Calculated properties

- Co₆NbTi [Fm3̄m], Hf at the Ti position (HfTi), 1-in-4 replacement: r2SCAN+SOC substitutional energy 0.2 eV
- Hf4SbAs2P [P-6m2], Pb substituting for Sb, 1 in 4: r2SCAN meta-GGA (remark: doubtful) substitutional energy 1.3 eV
- Pd₁₃W₃ [Amm2], Hf at the W position (HfW) (next to 11 Pd and 1 W), 1-in-6 replacement: r2SCAN meta-GGA substitutional energy -2.9 eV
- Cd₃Se₄Zn [P4̄3m], Al at the Zn position (AlZn), 1-in-4 replacement: HSE06 hybrid DFT (remark: doubtful: it includes the strain energy of another functional's geometry) substitutional energy 0.7 eV
- Cu₁₀Sn₃ [P6₃/m], Ni at the Cu position (NiCu) (site 1 of 4), 1-in-20 replacement: HSE06 hybrid DFT (remark: doubtful) substitutional energy 0.1 eV
- AgS₈Sc₅ [I4̄m2], P at the S position (PS) (next to 4 Sc), 1-in-16 replacement: DFT (PBEsol) substitutional energy 3.0 eV
- CN₄VW₄ [P3m1], As at the N position (As_N) (site 4 of 4), 1-in-16 replacement: HSE06 hybrid DFT (remark: doubtful: it includes the strain energy of another functional's geometry) substitutional energy 3.1 eV
- Sc₅Si₃ [P6₃/mcm], Pb at the Si position (PbSi), 1-in-12 replacement: DFT (PBEsol) substitutional energy 1.0 eV
- Mo₃S₆Se₂Sn [P3m1], N at the S position (NS) (site 2 of 6), 1-in-18 replacement: DFT-LDA (remark: doubtful: it includes the strain energy of another functional's geometry) substitutional energy 1.5 eV
- CIn₂NV₄ [P3̄m1], Si at the C position (Si_C), 1-in-4 replacement: r2SCAN meta-GGA substitutional energy 3.1 eV
- AlCTi₂ MAX phase, Pt at the Al position (PtAl), 1-in-8 replacement: optB88-vdW (remark: doubtful: it includes the strain energy of another functional's geometry) substitutional energy -0.3 eV
- Bi₂K₄Zn [C222₁], As at the Bi position (AsBi), 1-in-8 replacement: WC (remark: doubtful: it includes the strain energy of another functional's geometry) substitutional energy -0.3 eV